crystal & space group & case & functional & remark & result \\
\hline
amorphous In-Ga oxide (In:Ga = 1:5) & - & O atom (bonded to 3 Ga; 3.61 Å from the defect) at an O vacancy (charge 0; the missing O was bonded to 1 In and 2 Ga; nearest metals In at 1.8 Å, Ga at 1.8 Å, Ga at 3.0 Å, Ga at 3.1 Å and Ga at 3.5 Å) & HSE06 on r2SCAN geometries & such values missed their lab check; a learned potential made the glass & ¹⁷O quadrupole coupling C_Q (eQV_zz/h) 5.67 MHz \\
amorphous In-Zn mixed oxide with a molar In-to-Zn ratio of 1:5 & - & O atom (bonded to 4 Zn; 3.97 Å from the defect) at interstitial H (charge +1; as a hydroxyl; nearest metals Zn at 2.4 Å, Zn at 2.4 Å, Zn at 2.6 Å, Zn at 2.6 Å and In at 2.7 Å) & r2SCAN & such values missed their lab check; a learned potential made the glass & ¹⁷O quadrupole coupling C_Q (eQV_zz/h) 1.52 MHz; η$_Q$ 0.33 \\
Y$_3$Al$_5$O$_{12}$ garnet & - & cobalt substituting for aluminum, site 16a, first coordination shell 6 × O, average site–O distance 1.92 Å & r2SCAN & this charge state isn't settled & Bader charge of the Co atom in charge state +2 1.83 e \\
wurtzite AlN & - & vacancy-gallium pair (V$_{\mathrm{N}}$–Ga$_{\mathrm{Al}}$), charge 0, spin 1/2, about C1 symmetry, nucleus: N with 3 Al at 1.86 to 1.88 Å and 1 Ga at 1.97 Å, 1.97 Å from the atom with the most spin & HSE06 & - & ¹⁴N isotropic hyperfine coupling constant 18.7 MHz; dipolar hyperfine coupling T of ¹⁴N (A∥ = A$_{iso}$ + 2T) 2.35 MHz; ¹⁴N nuclear quadrupole coupling constant 1.04 MHz; quadrupolar asymmetry parameter η$_Q$ 0.21; net spin within the atom's Voronoi cell 0.049 electrons; integrated s spin density inside the atomic PAW sphere 0.006 electrons \\
SiO$_2$ on biaxially strained Si$_{0.5}$Ge$_{0.5}$(001) (in-plane lattice constant of Si) & - & Si dangling bond (backed by two Si and one Ge, a model of the Pb1 centre) near the interface, 1.0 Å into the Si0.5Ge0.5 from interface 1, total charge 0, reaction: Si• + HCl → Si-Cl + H & HSE06 & one path at one site in one model; a route with other bond changes is lower; not checked against measurements & barrier for the forward reaction 1.68 eV; E$_a$,rev 0.39 eV \\
Pd$_2$Si & #189 & chromium interstitial & RPBE on r2SCAN geometries & not checked against measurements & E$_{sol}$(Cr) vs. bulk Cr 1.21 eV \\
pristine (110) facet of Nb & - & ordered monolayer of the phosphonic acid C6H7O3P (R-PO(OH)2 → RPO3H* + ½ H2, R = phenyl), 5.21 molecules per square nanometre, with 2 in the computational cell & r2SCAN+rVV10 on rev-vdW-DF2 geometries & not checked against measurements; a packing that reacted further is lower, so the layer may not last & average reaction energy per adsorbate (uncoated surface and gas as reference, negative = favourable) -3.09 eV \\
the reaction SiCl3OC(CH3)(CHC(CH3)(O))* → SiCl2OC(CH3)(CHC(CH3)(O))* + Cl* on Sc/Si-terminated ScSi(010) (axes c < a < b) & - & - & r2SCAN+rVV10//rev-vdW-DF2 & the same calculation in rev-vdW-DF2 missed its lab check; it probably has a faster way to split & apparent activation barrier, referenced to the gas-phase reactant -3.25 eV \\
4H-SiC & - & silicon-arsenic pair (Si$_{\mathrm{C}}$–As$_{\mathrm{Si}}$), 4H polytype, charge 0, spin 1/2, on the hexagonal site of C and the quasi-cubic site of Si, about Cs symmetry, nucleus: C with 4 Si at 1.88 to 1.89 Å, 5.25 Å from the atom with the most spin & r2SCAN on HSE06 geometries & this charge is never the stable one & net spin within the atom's Voronoi cell 0.003 electrons \\
VN & P-6m2 & Y migration by the vacancy mechanism, on V's site, paired with a vacancy of V & r2SCAN & this method missed its lab check; a structure wasn't relaxed in its final electronic state & activation energy of diffusion at a fixed vacancy concentration 1.49 eV \\
beta-Ga2O3 & C2/m & Fe on Ga's site next to Zn on Ga's site, charge +1, spin 3/2, on the Ga site with 4 O at a mean 1.84 Å and the Ga site with 6 O at a mean 2.00 Å, about C1 symmetry, nucleus: Ga with 6 O at 1.91 to 2.16 Å, 3.09 Å from the atom with the most spin & DD-PBE0 on HSE06 geometries & the ground state is unsure; the sign means little, as η is near 1 & nuclear quadrupole coupling constant (NQCC) of gallium-69 20.9 MHz \\
hydroxylated α-cristobalite SiO$_2$(101) (4.9 OH/nm², single silanols) & - & etch step (*O)SiF(CH3)2 + H2O(g) → *OH + SiF(CH3)2(OH)(g) (H2O breaking the last Si-O back bond), 1.63 nm² supercell & HSE06-D3(BJ)//r2SCAN+rVV10 & not checked against measurements & initial-state adsorption energy E$_{ad}$ (negative for binding) -0.65 eV; energy of reaction for infinitely separated reactants and products 0.53 eV; energy change on forming the adsorbed products from the separated reactants -0.31 eV; desorption energy E$_{des}$ of the volatile product 0.84 eV \\
V_O with 2 added H near the m-HfO$_2$(001)/a-SiO$_2$ interface & - & distance to interface 1 = 0.2 Å, in m-HfO$_2$ & r2SCAN & one site in one model; a lower electronic state wasn't relaxed; not checked against measurements & total detachment energy of 2 H to free atoms at unchanged charge state -2 6.30 eV \\
reactant complex of the gas-phase oxidative addition Cu(hfac) + HI → CuH(hfac)I & - & singlet; hfac: hexafluoroacetylacetonate & r2SCAN-D4//ωB97X-D3(BJ) & not checked against measurements & relative enthalpy at 298 K (vs. separated reactants) -97.9 kJ mol⁻¹ \\
the aqueous conversion of [Zr(C2H4NO2)(C2H5NO2)(OH)(H2O)3]²⁺ (pentagonal bipyramidal, singlet, ligand bound by 1 amine N and 2 carboxyl O, protonated at amine N) to [Zr(C2H5NO2)2(OH)2(H2O)2]²⁺ (pentagonal bipyramidal, singlet, ligand bound by 3 carboxyl O, protonated at amine N ×2) & - & balanced by liquid water; ligand, in any protonation state: glycinate & ωB97M-V/SMD//B3LYP-D4 with no outer waters & not checked against measurements & standard free energy change ΔG° at 25 °C -3.1 kJ mol⁻¹ \\
an adlayer of MeCp on Si-terminated HfSi(210) (axes b < c < a) & - & 2.14 nm² cell & RPBE//rev-vdW-DF2 & not checked against measurements & average formation energy per adsorbate with respect to CH$_4$ and H$_2$ gases, 3.3 adsorbates/nm² 7.37 eV \\
amorphous In-Ga-Zn oxide (In:Ga:Zn = 3:2:1) & - & O atom (of a hydroxyl; neighbours In at 2.20 Å (which has 6 O), In at 2.21 Å (5 O); H at 1.002 Å; 1.0 Å from the defect) at interstitial H (charge +1; as a hydroxyl; nearest metals In at 2.4 Å, In at 2.6 Å, Ga at 3.0 Å, In at 3.1 Å and In at 3.3 Å) & r2SCAN with a full core hole & such values missed their lab check; a learned potential made the glass & ΔE$_{onset}$ (O K-edge XAS, relative to the same atom without the defect) 1.37 eV; change in oxygen K-edge X-ray absorption centroid energy from that of the same atom without the defect 1.32 eV \\
InGaZnO4 (R3m) with I on 1.56% of the O sites (7.7×10²⁰ cm⁻³) & - & crystal with Ga and Zn in separate layers, periodic array of neutral dopants, site beside 1 Ga and 3 Zn, at the undoped r2SCAN lattice, no spin-orbit coupling & TASK on r2SCAN geometries & the same calculation in HSE06 missed its lab check & calculated Δ(E$_C$ − E$_V$) on doping for the host-like band edges -0.012 eV \\
Janus monolayer NbOClBr of NbOI$_2$ type with Cl on top and Br on the bottom & - & uniform ferroelectric switching at fixed lattice constants, s = path length over every atom & r2SCAN+rVV10 & not checked against measurements & energy change from the starting configuration at s = 0.04 Å 2.2 meV per 8-atom cell; energy change from the starting configuration at s = 0.09 Å 11.3 meV per 8-atom cell; energy change from the starting configuration at s = 0.14 Å 18.2 meV per 8-atom cell; energy change from the starting configuration at s = 0.19 Å 12.5 meV per 8-atom cell; energy change from the starting configuration at s = 0.25 Å 7.7 meV per 8-atom cell \\
monoclinic ZrO2 & P21/c & Ca on Zr's site next to N on O's site, charge +1, at a 3-fold site of O, C1 symmetry, local vibrational mode: the only one, mainly a stretch of O-N & RPBE at r2SCAN's lattice & its lab check passed, but had no case like this & ν$_{harm}$ 1374 cm⁻¹ \\
reaction N2H4* → 2 NH2* on Ru(0001) precovered with 1.3 dmbd per nm² & - & 1.59 nm² cell, dmbd: 2,3-dimethylbutadiene & optB88-vdW//rev-vdW-DF2 & the same calculation in rev-vdW-DF2 missed its lab check on clean surfaces' barriers; any barrier to entering the layer is left out & apparent activation barrier, referenced to the gas-phase reactant -1.02 eV \\
HI* → H* + I* on Si-terminated Mo$_5$Si$_3$(110) & - & - & optB88-vdW//rev-vdW-DF2 & the same calculation in rev-vdW-DF2 missed its lab check & forward barrier E$_a$,fwd, referenced to the adsorbed reactant 0.08 eV; apparent activation barrier, referenced to the gas-phase reactant -0.40 eV \\
amorphous In-Ga mixed oxide with a molar In-to-Ga ratio of 1:1 & - & In atom (bonded to 5 O at 2.11 to 2.21 Å), pristine, quenched model 8 & HSE06 on r2SCAN geometries & such values missed their lab check, which had only other elements; a learned potential made the glass & ¹¹⁵In C_Q 126 MHz \\
Pca2₁ Hf$_{0.5}$Zr$_{0.5}$O$_2$ with 6.25% Al on cation sites, compensated by vacancies on 1.56% of O sites & - & (001) film, +1% biaxial strain, Hf$_{15}$Zr$_{15}$Al$_2$O$_{63}$ SQS cell, homogeneous polarization switching via Pbcm with O crossing the cation planes & LDA & the same calculation in r2SCAN+rVV10 missed its lab check; real films switch at far lower fields & forward-switching intrinsic E$_c$, from the steepest gradient of the energy–polarization path 18.6 MV/cm; intrinsic coercive field from the maximum slope of the switching path, backward 16.1 MV/cm \\
Si–O bond cleavage of Si(OH)$_3$–OSi(CH$_3$)$_3$ by HF in aqueous solution (cluster model of a silylated oxide or low-k dielectric film) & - & associative pathway, 3 additional explicit waters, etchant concentration 1 mol/L & ωB97M-V/SMD//B3LYP-D4 & this method missed its lab check & product complex (PC) electronic energy relative to infinitely separated reactants -49.7 kJ mol⁻¹ \\
In$_2$O$_3$ (amorphous) & - & In atom (bonded to 6 O; 3.47 Å from the defect) at an O vacancy holding one H (charge +1; as H on metal; the missing O was bonded to 4 In; nearest metals In at 2.0 Å, In at 2.1 Å, In at 2.2 Å, In at 2.9 Å and In at 3.5 Å) & r2SCAN & not checked against measurements; a learned potential made the glass; without the cell's charged background, about 0.2 eV higher per unit of positive charge; with the core hole its sign may differ & initial-state chemical shift of the In 1s binding energy from its mean in the defect-free film 0.03 eV; initial-state ΔBE(In 1s) vs. the same atom without the defect 0.18 eV \\
OsAl & #221 & molybdenum diffusion via vacancies, starting pair Mo_Os–V_Os, lowest pair with Mo at Al's site, elemental or spontaneous-vacancy rich limits, no competing compounds & r2SCAN & this method missed its lab check; an upper bound; diffusion in real samples may be far faster & activation energy for diffusion including vacancy formation in the osmium-rich limit 4.09 eV; activation energy for diffusion including vacancy formation in the aluminum-rich limit 3.21 eV \\
Al(CH$_3$)ClF adsorbate on D0₂₃-type ZrAl$_3$(110), Al termination & - & - & RPBE//rev-vdW-DF2 & the same calculation in rev-vdW-DF2 missed its lab check on binding energies & adsorption Gibbs free energy ΔG$_{ads}$(T, p) at T = 200 °C and p = 10 Pa, harmonic approximation 0.07 eV; adsorption Gibbs free energy ΔG$_{ads}$(T, p) at T = 300 °C and p = 10 Pa, harmonic approximation 0.34 eV; adsorption Gibbs free energy ΔG$_{ads}$(T, p) at T = 400 °C and p = 10 Pa, harmonic approximation 0.60 eV \\
WC & P-6m2 & Ca migration by the vacancy mechanism, on W's site, paired with a vacancy of W & r2SCAN & - & Q$_B$(Ca, TS) from Bader charge analysis 1.24 e; transition-state calcium magnetic moment 0 μB; relaxation volume at the saddle point 6.9 Å³; d$_{min}$(Ca-C) at the TS 2.26 Å; d$_{min}$(Ca-W) at the TS 2.85 Å \\
amorphous In-Zn mixed oxide with a molar In-to-Zn ratio of 1:2 & - & Zn atom (bonded to 5 O at 1.91 to 2.40 Å), pristine, quenched model 3 & HSE06 on r2SCAN geometries & such values missed their lab check; a learned potential made the glass & ⁶⁷Zn quadrupole coupling constant (C_Q) -19.8 MHz \\
Si$_2$Cl$_6$* → SiCl$_2$SiCl$_3$* + Cl* step on ZrSi$_2$(021) with Si termination and axes c < a < b & - & - & RPBE//rev-vdW-DF2 & DFT didn't follow the whole path & apparent activation barrier, referenced to the gas-phase reactant 1.20 eV \\
aqueous Si–O cleavage intermediate of Si(OH)$_2$F-OSi(OH)$_3$ (cluster model for SiO$_2$) with F⁻ as the attacking species & - & 6 further explicit waters, etchant at 1 mol/L, associative path; at this point: adduct & B3LYP-D4/C-PCM & - & Si(central)–O(leaving) bond length 1.655 Å \\